crystal; space group; system; method; remark; formation energy E_f [eV]
Ti2C; P-3m1; neutral carbon monovacancy, 27-site supercell, μ_Ti at the Ti-rich limit; PET-OMat-S (machine-learned potential); -; 0.5
TaNb7As3P5; C2; neutral arsenic monovacancy (next to 4 Nb and 2 Ta), 32-atom cell, chemical potentials of the pure elements; r²SCAN; -; 4.0
Ga4PAsSb2; Pmm2; neutral antimony monovacancy, 32-atom cell, chemical potentials of the pure elements; HSE06; doubtful: it includes the strain energy of another functional's geometry; 2.8
La2Ni3IrGe4; P4mm; neutral iridium-on-nickel antisite defect (5-fold site), 30-atom cell, chemical potentials of the pure elements; PBEsol; -; 0.0